Calculated properties

crystal; symmetry; system; method; remark; result
Rh2In9; P21/c, #14; (001)-oriented surface, 14.5 Å slab; DFT (r2SCAN); -; surface energy 0.80 J/m2
In3Ga2Sn2; C2/m, #12; (100)-oriented surface, 10.2 Å slab; DFT (r2SCAN); -; work function 4.08 eV
Ba2Ag2CoO2Se2; I4/mmm, #139; (100)-oriented surface, 4.0 Å slab; DFT (r2SCAN); -; ionization energy 2.58 eV
TaRu3Al2; P4/mmm, #123; -; r²SCAN+SOC; -; density of states within about 0.4 eV of the Fermi level 0.378 states/eV per atom
MAX-phase Ti2GaC; -; hafnium atom occupying a titanium lattice site, 1 out of 16; hybrid DFT (HSE06); -; substitution energy 0.33 eV
FeCoNiB3; Cm, #8; lithium atom occupying a nickel lattice site (site 2 of 2), 1 out of 6; DFT (r2SCAN); -; "lattice constant a 7.284 Å; lattice constant b 2.905 Å; lattice constant c 8.889 Å; mean distance from the doped site to its 7 nearest neighbours 2.185 Å; change in volume per atom 0.234 %"
CdSn5Se6; C2/m, #12; -; PET-OMat-S (machine-learned potential); -; bulk modulus 47 GPa
TaVPt2; C2/m; -; SevenNet-0 (machine-learned potential); -; bulk modulus 240 GPa
Cs2SeTeS; Cc, #9; -; hybrid DFT (HSE06); -; volume 42.4 Å³/atom
Mg11MnB4N12; Cm, #8; closely spaced impurity pair; revPBE0; doubtful: it includes the strain energy of another functional's geometry; interaction energy of the pair (negative for attraction) -0.092 eV
ordered BaGa1.5Al0.5; Fmmm, #69; potassium atom occupying a barium lattice site (next to 4 Al and 8 Ga), 1 out of 8; DFT (PBEsol); -; density of states within about 0.4 eV of the Fermi level 0.640 states/eV per atom
Ru6NiAl7; R-3; Sn substituting for Al (next to 2 Ni and 6 Ru), 1 in 14; TM; doubtful: it includes the strain energy of another functional's geometry; substitution energy 0.82 eV
HfRuPtSi2; I-4m2, #119; copper atom occupying a platinum lattice site, 1 out of 5; DFT (r2SCAN); -; "lattice constant a 3.915 Å; lattice constant c 9.934 Å; mean distance from the doped site to its 4 nearest neighbours 2.344 Å; change in volume per atom -1.028 %"
Sr2CN2F2; P-3m1; (10-11) surface, 9.6 Å film; hybrid DFT (HSE06); -; surface energy 0.35 J/m2
ordered InP0.5As0.5; Pca21, #29; -; AM05; doubtful: it includes the strain energy of another functional's geometry; formation energy -0.11 eV/atom
Sn3CuO4; -; P substituting for O (next to 4 Sn) in a sheet, 1 in 16; r²SCAN+rVV10; doubtful; work function 4.99 eV
MgCd2SSe2; Immm, #71; (100)-oriented surface, 7.8 Å slab; hybrid DFT (HSE06); -; "mean distance to the nearest neighbour 2.554 Å; distance between the film's outermost nuclei 6.495 Å; shortest distance between two atoms 2.523 Å"
In2Ga3AlP4Sb2; Cm, #8; -; SOGGA; -; energy of mixing from In5AlP4Sb2 and Ga5AlP4Sb2 in the Cm structure 8.883 meV/atom
CuIn5S4Se4; P-42m, #111; neutral antisite selenium on the indium sublattice (next to 4 Se), 28-atom cell, μ_i = μ_i(pure element); MACE-MPA-0 (machine-learned potential); -; formation energy 2.54 eV
HfZr2Tl6Ga3; Fmmm, #69; -; PET-MAD-S 1.6 (machine-learned potential); -; "transverse speed of sound in a polycrystal 1.757 km/s; elastic Debye temperature 209.4 K"
Ti4InC2P; P-6m2, #187; -; HISS; -; density of states within about 0.4 eV of the Fermi level 0.334 states/eV per atom
Pb2RuBiO6; P21/c, #14; -; r²SCAN+rVV10; not the ground state; net magnetic moment 0.30 μB/atom
MgZnSi2O6; C2/c, #15; -; hybrid DFT (HSE06); -; calculated smallest direct gap 6.192 eV
Ba2La2SbAs; Cmcm; -; vdW-DF3-opt2; -; calculated band gap 0.00 eV